When RbCu3Br4 (space group P2) is calculated with r2SCAN, the calculated lowest direct bandgap is 1.90 eV.
We ran HSE06 on Th3P4-type Th3Sb4 and found that its calculated lowest direct bandgap is 0.58 eV.